An ordered monolayer of the phosphonic acid C8H19O3P (R-PO(OH)2 → RPO3H* + ½ H2, R = octyl) on clean molybdenum (110) surface (3.58 × 10¹⁴ molecules/cm², 1 per cell) was studied in BEEF-vdW on rev-vdW-DF2 geometries (remark: this kind of calculation missed its lab check; such changes were mostly too negative), where its ΔWF upon coating equals -1.68 eV. the Σ97 (940)[001] symmetric tilt grain boundary in fcc Cu was studied in r2SCAN, where its min. Cu-Cu interatomic distance, d_min equals 2.25 Å.